WRu3O8 (space group P2/m), +1.5% biaxial strain in the (001) plane
functional: PET-MAD-S 1.6 (machine-learned potential)
E$_{strained}$ − E$_{unstrained}$: 2.959 meV atom⁻¹
direction-averaged in-plane stress σ$_{ip}$ (positive for tension): 3.079 GPa

SrSbSe2F (space group P4/nmm), -1.2% biaxial strain in the (001) plane
functional: revPBE+D3(BJ)
E$_{strained}$ − E$_{unstrained}$: 2.629 meV atom⁻¹
direction-averaged in-plane stress σ$_{ip}$ (positive for tension): -1.517 GPa

ordered HgS$_{0.5}$Se$_{0.5}$ (space group P3m1), +1.5% [0001] uniaxial strain, lateral dimensions fixed
functional: Stillinger-Weber (force field)
E$_{strained}$ − E$_{unstrained}$: 1.758 meV atom⁻¹
uniaxial tensile stress (negative in compression): 1.389 GPa

ordered Sn$_{0.5}$Ge$_{0.5}$ (space group P3m1), -2% (0001) biaxial strain
functional: DFT (r2SCAN)
E$_{strained}$ − E$_{unstrained}$: 10.12 meV atom⁻¹
direction-averaged in-plane stress σ$_{ip}$ (positive for tension): -2.730 GPa

HfSi2N4 (space group R3m), -2% biaxial strain in the (11-20) plane
functional: MACE-MPA-0 (machine-learned potential)
E$_{strained}$ − E$_{unstrained}$: 7.053 meV atom⁻¹
direction-averaged in-plane stress σ$_{ip}$ (positive for tension): -5.482 GPa

ordered Sn$_{0.0625}$Ge$_{0.5625}$Si$_{0.375}$ (space group P3m1), uniaxial strain ∥ [0001]: +1%
functional: PET-MAD-S 1.6 (machine-learned potential)
E$_{strained}$ − E$_{unstrained}$: 1.153 meV atom⁻¹
uniaxial tensile stress (negative in compression): 1.506 GPa

Ti$_{2}$GeO$_{6}$ (space group C222), uniaxial strain ∥ [100]: -1.2%
functional: rigid-ion Morse (force field)
E$_{strained}$ − E$_{unstrained}$: 0.555 meV atom⁻¹
uniaxial tensile stress (negative in compression): -0.797 GPa

BaLaCuBO$_{5}$ (space group P4bm), under +4.5% shear between [001] and [100]
functional: PET-OMat-S (machine-learned potential)
E$_{strained}$ − E$_{unstrained}$: 3.308 meV atom⁻¹
shear component of the stress tensor: 1.755 GPa

ordered Hf$_{0.5}$Ti$_{0.5}$O$_{2}$ (space group Pnc2), -2.4% (001) biaxial strain
functional: DFT (PBEsol)
E$_{strained}$ − E$_{unstrained}$: 14.02 meV atom⁻¹
direction-averaged in-plane stress σ$_{ip}$ (positive for tension): -8.334 GPa

delta′-Ti2N (space group I41/amd), +2% biaxial strain in the (001) plane
functional: PET-OMAD-S (machine-learned potential)
E$_{strained}$ − E$_{unstrained}$: 11.58 meV atom⁻¹
direction-averaged in-plane stress σ$_{ip}$ (positive for tension): 7.185 GPa

CdHgSeTe (space group Pmm2), -2% biaxial strain in the (001) plane
functional: PET-OMat-S (machine-learned potential)
E$_{strained}$ − E$_{unstrained}$: 3.282 meV atom⁻¹
direction-averaged in-plane stress σ$_{ip}$ (positive for tension): -0.802 GPa

KPtS6I (space group P312), -0.75% biaxial strain in the (10-10) plane
functional: DFT (PBEsol)
E$_{strained}$ − E$_{unstrained}$: 0.382 meV atom⁻¹
direction-averaged in-plane stress σ$_{ip}$ (positive for tension): -0.247 GPa

ordered Cd$_{0.25}$Zn$_{0.75}$Te (space group P3m1), uniaxial strain ∥ [0001]: +0.5%
functional: DFT (PBE)
E$_{strained}$ − E$_{unstrained}$: 0.152 meV atom⁻¹
uniaxial tensile stress (negative in compression): 0.362 GPa

ordered Sn$_{0.375}$Ge$_{0.625}$ (space group Pm), -0.5% (001) biaxial strain
functional: PET-OMAD-S (machine-learned potential)
E$_{strained}$ − E$_{unstrained}$: 0.395 meV atom⁻¹
direction-averaged in-plane stress σ$_{ip}$ (positive for tension): -0.478 GPa

SrPbTi2O6 (space group Pmm2), +1.2% uniaxial strain along [010]
functional: SevenNet-l3i5 (machine-learned potential)
E$_{strained}$ − E$_{unstrained}$: 0.717 meV atom⁻¹
uniaxial tensile stress (negative in compression): 1.377 GPa

cubic perovskite KNbO$_{3}$, uniaxial strain ∥ [111]: -1.6%
functional: MACE-MPA-0 (machine-learned potential)
E$_{strained}$ − E$_{unstrained}$: 2.327 meV atom⁻¹
uniaxial tensile stress (negative in compression): -3.479 GPa

Ba3ZrTi2O9 (space group Cmmm), -1.6% uniaxial strain along [100]
functional: PET-OMAD-S (machine-learned potential)
E$_{strained}$ − E$_{unstrained}$: 2.822 meV atom⁻¹
uniaxial tensile stress (negative in compression): -4.300 GPa

ordered BaZr$_{0.5}$Ti$_{0.5}$O$_{3}$ (space group P4/mmm), uniaxial strain ∥ [110]: +1.5%
functional: DFT (r2SCAN)
E$_{strained}$ − E$_{unstrained}$: 2.366 meV atom⁻¹
uniaxial tensile stress (negative in compression): 3.881 GPa

epsilon-TiH$_{2}$, +0.8% (001) biaxial strain
functional: PET-OMAD-S (machine-learned potential)
E$_{strained}$ − E$_{unstrained}$: 0.173 meV atom⁻¹
direction-averaged in-plane stress σ$_{ip}$ (positive for tension): 0.645 GPa

Al4PAs3 (space group P-43m), +1% uniaxial strain along [001]
functional: GFN1-xTB (tight binding)
E$_{strained}$ − E$_{unstrained}$: 0.365 meV atom⁻¹
uniaxial tensile stress (negative in compression): 0.552 GPa

ScInGaAlO$_{6}$ (space group R3), +1.5% (0001) biaxial strain
functional: MACE-MPA-0 (machine-learned potential)
E$_{strained}$ − E$_{unstrained}$: 5.617 meV atom⁻¹
direction-averaged in-plane stress σ$_{ip}$ (positive for tension): 5.411 GPa

Na$_{2}$LiNi$_{3}$O$_{6}$ (space group P$\bar{1}$), (010) biaxial strain, ε$_{∥}$ = -4.5%, ε$_{⊥}$ = 0
functional: PET-OMat-S (machine-learned potential)
E$_{strained}$ − E$_{unstrained}$: 35.15 meV atom⁻¹
direction-averaged in-plane stress σ$_{ip}$ (positive for tension): -14.42 GPa

Fe$_{4}$Co$_{3}$Ni (space group P4/mmm), under +3.38% shear between [100] and [001]
functional: MEAM (force field)
E$_{strained}$ − E$_{unstrained}$: 6.009 meV atom⁻¹
shear component of the stress tensor: 4.897 GPa

Ti$_{2}$NbCN$_{2}$ (space group P$\bar{3}$m1), (0001) biaxial strain, ε$_{∥}$ = -4.5%, ε$_{⊥}$ = 0
functional: DFT (PBEsol)
E$_{strained}$ − E$_{unstrained}$: 96.20 meV atom⁻¹
direction-averaged in-plane stress σ$_{ip}$ (positive for tension): -37.82 GPa